Computed values

CrRuO5 (Imm2) was studied in r²SCAN+rVV10, where its largest local moment equals 1.31 μ_B, its saturation magnetization equals 0.00 T and its magnitude of the spin polarization at the Fermi level equals 0.00 %.
Fe5Ir2Ga (P4/mmm) was studied in r2SCAN meta-GGA, where its largest local moment equals 3.14 μ_B, its saturation magnetization equals 1.77 T, its magnitude of the spin polarization at the Fermi level equals 64 % and its ferromagnetic stabilization energy relative to the lowest competing magnetic order equals 14 meV per magnetic atom.
Y3Si (Pnma) was studied in r2SCAN meta-GGA (remark: the magnetic order is undecided), where its largest local moment equals 0.16 μ_B, its saturation magnetization equals 0.11 T, its magnitude of the spin polarization at the Fermi level equals 19 % and its ferromagnetic stabilization energy relative to the lowest competing magnetic order equals 0.9 meV per magnetic atom.
Ta7S12 (C2/m) was studied in r²SCAN+rVV10 (remark: the magnetic order is undecided), where its largest local moment equals 0.44 μ_B, its saturation magnetization equals 0.00 T, its magnitude of the spin polarization at the Fermi level equals 0.00 % and its ferromagnetic stabilization energy relative to the lowest competing magnetic order equals 0.0 meV per magnetic atom.
Within r²SCAN+U, Ba2NiPdO5 (P-1) (remark: the magnetic order is undecided) is found to have a largest local moment of 0.80 μ_B, a saturation magnetization of 0.02 T and a ferromagnetic stabilization energy relative to the lowest competing magnetic order of 0.0 meV per magnetic atom.
HfMn6Ge6 (P6/mmm) was studied in r2SCAN meta-GGA, where its largest local moment equals 2.42 μ_B, its saturation magnetization equals 0.00 T, its magnitude of the spin polarization at the Fermi level equals 0.00 % and its ferromagnetic stabilization energy relative to the lowest competing magnetic order equals -15 meV per magnetic atom.
BiTiRuO6 (P312) was studied in r2SCAN meta-GGA, where its largest local moment equals 1.54 μ_B, its saturation magnetization equals 0.00 T and its ferromagnetic stabilization energy relative to the lowest competing magnetic order equals -32 meV per magnetic atom.
Within r2SCAN meta-GGA, Ag(BF4)F (P4/n) is found to have a largest local moment of 0.40 μ_B, a saturation magnetization of 0.00 T and a ferromagnetic stabilization energy relative to the lowest competing magnetic order of -36 meV per magnetic atom.